Calculated properties

## adsorbate-free rutile-type TiO2(110), ordered monolayer of the alcohol C10H5F17O (R-OH → RO* + H*, R = 1H,1H,2H,2H-perfluorodecyl, H* on a surface anion), surface density 3.49 molecules per nm², 2 in each cell
optB88-vdW on rev-vdW-DF2 geometries results
remark: not checked against measurements; sensitive to the slab's thickness; protons moved, so the layer isn't quite the equation's product
reaction energy per molecule relative to the uncoated surface and gas-phase molecules (negative = favorable): -2.42 eV

## cubic Sc2O3, H–vacancy defect pair (H_i–V_O), charge -1, C1 symmetry, local vibrational mode: the 3rd highest of 3
PBEsol at r²SCAN's lattice results
harmonic mode frequency ω (80-site supercell, Brillouin zone sampled at one point): 738 1/cm

## reaction Al(C2H5)2(dmap)* → Al(C2H5)(dmap)* + C2H5* on Al-terminated Ni2Al3(10-11), dmap: 1-dimethylamino-2-propoxide
optB88-vdW//rev-vdW-DF2 results
remark: this method puts whole depositions too far uphill
reaction energy E_rxn, non-interacting separate adsorbates: -0.63 eV

## reaction Al(CH3)3* → Al(CH3)2* + CH3* on Ru(10-15) precovered with 2.4 Me-amd per nm², 1.69 nm² cell, Me-amd: N,N'-dimethylacetamidinate
optB88-vdW//rev-vdW-DF2 results
remark: the same calculation in rev-vdW-DF2 missed its lab check on clean surfaces' barriers; the barrier may be far too high, as the path may not begin at the reactant's lowest pose; any barrier to entering the layer is left out
TS energy vs. gas-phase reactant: -1.34 eV

## bixbyite In2O3 (Ia-3), Ru on In's site, charge +1, spin 1, on the In site with 6 O at a mean 2.18 Å, about Ci symmetry, nucleus: O with 1 Ru at 1.97 Å and 3 In at 2.22 to 2.30 Å, 1.97 Å from the atom with the most spin, mean of 2 alike
DD-PBE0 on HSE06 geometries results
¹⁷O Fermi contact term: -2.66 MHz
¹⁷O dipolar hyperfine coupling T (A∥ = a_iso + 2T): 4.65 MHz
¹⁷O CQ: -3.02 MHz
net spin within the atom's Voronoi cell: 0.103 electrons

## ferroelectric orthorhombic HfO2, Sr–Si defect pair (SrHf–SiHf), charge -2, C1 symmetry, local vibrational mode: the 2nd highest of 3
r²SCAN results
remark: its lab check passed, but had no case like this
harmonic frequency: 839 1/cm
wavenumber ν̃ in the harmonic approximation (Si-30 replacing Si-28 on the defect's Si site): 831 1/cm

## reaction RhCp(CO)2* + H* → Rh(CO)2* + CpH* on Rh(100)
harmonic transition-state theory on RPBE//rev-vdW-DF2 results
remark: the saddle is only one stage's, and another may be higher; DFT didn't follow the whole path
base-10 logarithm of the per-site reverse rate constant in s⁻¹ at 300 °C and unit coverages: 2.3

## antiferrodistortive SrTiO3, Au substitutional on Ti (AuTi), charge 0, spin 1/2, about C1 symmetry, nucleus: Ti with 6 O at 1.83 to 2.02 Å, 3.95 Å from the atom with the most spin
r²SCAN on HSE06 geometries results
remark: not checked against measurements; this charge is never the stable one; some of the distortion may be the host's own
nuclear quadrupole coupling constant CQ of ⁴⁷Ti: -18.9 MHz

## fluorine-passivated α-Al2O3(0001) with 10.2 fluorine atoms per nm², reaction Al* + 3 F* + CH3OH(g) → Al vacancy + AlF2(OCH3)(g) + HF(g) at a top Al atom (originally bonded to 3 F and 3 O), rebuilt surface geometry, in-plane cell area 1.37 nm²
rev-vdW-DF2//r²SCAN+rVV10 results
remark: r2SCAN+rVV10 missed its lab check on which materials etch; the surface has many rebuilt forms, and lower ones may exist
net reaction energy per atom removed: 4.54 eV

## gaseous Ge(OH)(hfac), name: (hexafluoroacetylacetonato)(hydroxo)germanium
G0W0@ωB97X-D3(BJ)//ωB97X-D3(BJ) results
binding energy of the occupied level numbered 13 from the HOMO, degenerate sets counted once: 17.2 eV
binding energy of the occupied level numbered 14 from the HOMO, degenerate sets counted once: 17.8 eV
binding energy of the occupied level numbered 15 from the HOMO, degenerate sets counted once: 17.8 eV
binding energy of the occupied level numbered 16 from the HOMO, degenerate sets counted once: 18.9 eV
binding energy of the occupied level numbered 17 from the HOMO, degenerate sets counted once: 19.9 eV

## 2H-phase WS2 (P63/mmc) with 1.56% Cl-for-S substitution (dopant concentration 5.7×10²⁰ cm⁻³), bulk layered crystal, periodic array of neutral dopants, at the undoped r2SCAN+rVV10 lattice, site symmetry m
r²SCAN+rVV10 results
remark: not checked against measurements; another form is close in energy, and other methods may prefer it
mean radius R1 of the first coordination shell of Cl: 2.591 Å
shortest bond length around Cl: 2.488 Å
longest Cl nearest-neighbor bond length: 2.797 Å
Cl off-centering distance: 0.27 Å
spin magnetic moment per dopant atom: 1 μ_B
mean bond distance between the atom to be replaced and its first neighbours in the perfect host crystal: 2.409 Å

## bare hexagonal La2O3(0001), etch step CH2F2(g) → CH2F (on 1 La and 1 O) + F (on 3 La), with the surface's La-O formed (CH2F2 breaking its C-F bond), 1.20 nm² cell
transition-state theory on RPBE//r²SCAN+rVV10 results
remark: not checked against measurements; a lower path may exist
base-10 logarithm of the reaction rate in s⁻¹ per unoccupied site, starting from the gaseous reactant at 1 Torr and 25 °C: -34.3
base-10 logarithm of the reaction rate in s⁻¹ per unoccupied site, starting from the gaseous reactant at 1 Torr and 250 °C: -18.7
base-10 logarithm of the reaction rate in s⁻¹ per unoccupied site, starting from the gaseous reactant at 1 Torr and 600 °C: -10.1

## HfO2 in the tetragonal P42/nmc phase with 12.5% yttrium and 6.25% molybdenum substitution on the cation sublattice, cell and ions relaxed to zero stress, single Hf26Y4Mo2O64 SQS cell
GGA-PBEsol results
remark: the same calculation in r2SCAN+rVV10 missed its lab check; the tetragonal cell is distorted, and is tetragonal only on average
direction-averaged clamped-strain static permittivity: 30.7
lowest eigenvalue of the clamped static dielectric tensor: 24.9
second-largest principal static permittivity at constant strain: 31.9
maximum principal value of the clamped static dielectric tensor (constant strain): 35.3

## rhombohedral LaAlO3 (R-3c), interstitial Ta
DD-RSH-CAM results
remark: this charge state isn't settled
Ta–O nearest-neighbour bond length for charge +2: 1.92 Å
Ta–O nearest-neighbour bond length for charge +1: 2.03 Å
Ta–O nearest-neighbour bond length for charge 0: 2.03 Å
Ta–O nearest-neighbour bond length for charge -1: 2.12 Å

## the reaction Al(CH3)2Cl* → Al(CH3)Cl* + CH3* on Al/Rh-terminated RhAl(110) precovered with 5.9 Cl per nm², 1.01 nm² cell
harmonic transition-state theory on RPBE//rev-vdW-DF2 results
remark: the layer rearranges into a higher form than its reference, and a lower one may exist; an adsorbed state may be short-lived; the barrier may be too high, as the path starts above the reactants' lowest state; may be too fast, as any rise to the separated fragments isn't counted; the reactant is unbound in this method, so this means little
log10(k1/s⁻¹), forward step, T = 200 °C: 10.3
log10(k1/s⁻¹), forward step, T = 300 °C: 10.9
log10(k1/s⁻¹), forward step, T = 400 °C: 11.3

## hexagonal GaN, Zn–Mn defect pair (ZnGa–MnGa), charge -1, spin 2, about Cs symmetry, nucleus: Ga with 4 N at 1.95 Å, 3.2 Å from the atom with the most spin, mean of 2 alike
r²SCAN on HSE06 geometries results
remark: the isotropic part lacks core polarization; in a test radical the isotropic part was over 25% off the all-electron value
A_iso(⁶⁹Ga): 11.2 MHz
⁶⁹Ga anisotropic hyperfine parameter b (A∥ = a + 2b): 0.66 MHz